Calculated properties

- CoSi$_{2}$ (space group Fm$\bar{3}$m), self-supporting film (orientation (111), thickness 1.84 nm), 18-atomic-layer slab, both surfaces Si-terminated, unrelaxed spacing of 0.77 Å to the subsurface Co layer, ordered O adlayer (8.2 atoms/nm²) on the top surface, T = 300 K, transport along [1$\bar{2}$1]: DFT (r2SCAN) (remark: not checked against measurements) ballistic electrical conductance per unit width with a rigid -0.2 eV shift of the Fermi level 18.6 G₀/nm, ballistic electrical conductance per unit width with a rigid -0.1 eV shift of the Fermi level 17.7 G₀/nm, ballistic electrical conductance per unit width with a rigid +0.1 eV shift of the Fermi level 17.2 G₀/nm, ballistic electrical conductance per unit width with a rigid +0.2 eV shift of the Fermi level 15.9 G₀/nm
- Si(111), with one H on each top Si atom, etch step (*Si)GeBr3 + Br(g) → *Si• + GeBr4(g) (Br• breaking the last Ge-Si back bond, from the Ge side), 1.15 nm² cell: r²SCAN+rVV10 (remark: the saddle covers only a later part of the step) zero-point energy contribution to the activation energy from the adsorbed state -0.02 eV
- amorphous Si$_{3}$N$_{4}$ with 4.3×10¹⁴ cm⁻² NH$_{2}$ and 4.3×10¹⁴ cm⁻² NH, reaction [CHO2]* + Ru(EtCp)2 → EtCp* + [CHO2]Ru(EtCp) (Ru(EtCp)2 = bis(ethylcyclopentadienyl)ruthenium) at a full inhibitor layer of HCOOH (bound by HCOOH + NH2* → CHO2* + NH3; 4.3 per nm²), less one molecule per cell,, simulation cell cross-section 1.16 nm²: rev-vdW-DF2//r²SCAN+rVV10 (remark: not checked against measurements; a higher saddle may lie on the way; crowded by its periodic images; from a constrained structure, not a true saddle; its edge-sharing tetrahedra may be unusually reactive; one patch of a glass that a learned potential made; the slab has a lower form) ΔE‡ (from the adsorbed state) 4.16 eV
- bare molybdenum(110), reaction MoO2Cl2 → MoO2Cl2* (between the inhibitors) at a full inhibitor layer of butanal (bound by butanal → C4H7O* + ½ H2; 5.9 per nm²), simulation cell cross-section 1.54 nm²: optB88-vdW//r²SCAN+rVV10 (remark: not checked against measurements; the adsorbed precursor is ionized, so this holds only at about one per cell; the top may be a constrained point on the way into the layer) ΔE‡ (from the adsorbed state) 1.33 eV